Calculations on the etch step (*O)3SiF + HCl(g) → (*O)2SiClF + *OH (HCl breaking the Si-O back bond) on α-cristobalite SiO2(101) with 4.9 NH2 per nm² (1.63 nm² cell) with transition-state theory on r2SCAN+rVV10 (remark: this method missed its lab check on barriers; a proton is already shared or passed in the adsorbed state; the surface is metastable, as it has a lower form) yield a log10 of the rate constant in s⁻¹ for reaction from the adsorbed state at 25 °C of -17.4, a log10 of the rate constant in s⁻¹ for reaction from the adsorbed state at 250 °C of -4.4 and a log10 of the rate constant in s⁻¹ for reaction from the adsorbed state at 600 °C of 2.5. Calculations on the reaction SnH2* → Sn* + H2(g) (elimination from an adsorbed fragment; the group's H leaves with one of its own H atoms) bridging the two atoms of one dimer (Ge and Ge) on (001)-(2×1) surface of Ge, clean away from the reaction site (2.56 nm² cell) with transition-state theory on r2SCAN+rVV10 (remark: not checked against measurements; the surface rearranged as it relaxed) yield a common logarithm of the rate constant in s⁻¹ for going from the path's initial state over the barrier at 300 °C of 6.0, a common logarithm of the rate constant in s⁻¹ for going from the path's initial state over the barrier at 400 °C of 7.0 and a common logarithm of the rate constant in s⁻¹ for going from the path's initial state over the barrier at 500 °C of 7.8. Calculations on the reaction N-H* + Pt(MeCp)Me3 → N-Pt(MeCp)Me2* + CH4 (first ligand exchange) on β-Si3N4(0001) with 6.0 NH2 and 6.0 NH per nm² (1.50 nm² cell) with transition-state theory on rev-vdW-DF2//r2SCAN+rVV10 (remark: r2SCAN+rVV10 missed its lab check on barriers) yield a log10 of the rate constant (s⁻¹) for reaction from the adsorbed state at 100 °C of -13.3, a log10 of the rate constant (s⁻¹) for reaction from the adsorbed state at 200 °C of -7.8, a log10 of the rate constant (s⁻¹) for reaction from the adsorbed state at 300 °C of -4.3 and a log10 of the rate constant (s⁻¹) for reaction from the adsorbed state at 400 °C of -1.8.